{"formula": "wurtzite GaN with B on 16.7% of the cation sites", "case": "(0001) film at +3% biaxial strain, one quasi-random Ga40B8N48 cell", "xc": "LDA", "remark": "not checked against measurements", "a [Å]": 3.140, "unit-cell parameter c [Å]": 4.913}
{"formula": "bare α-Al2O3(0001)", "case": "C atom (bonded to 3 H and Si; C-Si 1.85 Å; one of 2 alike) of intact adsorbed SiMe3(OMe), coverage 0.73 per nm²", "xc": "r²SCAN on r²SCAN+rVV10 geometries", "remark": "at best metastable, as a reacted form is lower", "Bader charge on C in the ground state [e]": -0.82, "final-state partial charge on C from Bader analysis, including the charge of the core hole [e]": -1.44, "gain in QTAIM electron population of the adsorbate due to the core hole (exaggerates the charge transfer)": 0.07}